First-principles data

| formula | case | theory | remark | solution energy (taking up rutile GeO2 and giving off monoclinic ZrO2) [eV per Ge] |
|---|---|---|---|---|
| free-standing ZrO₂ slab (parent phase: monoclinic P21/c, orientation: (1̄11), cation layers: 6) | with 2 H2O taken up on each face, doped with 1 Ge for Zr per 44 Å² cell, dopants in the middle layers | r2SCAN on r2SCAN+rVV10 geometries | not checked against measurements | 1.101 |